Computed values

[PET-OMat-S (machine-learned potential)] InGa2N3 (Cm), +1.5% (001) biaxial strain: mean atomic volume = 13.4 Å³/atom
[PBEsol] Al4As3Sb (Cm): ΔHf = -0.32 eV atom⁻¹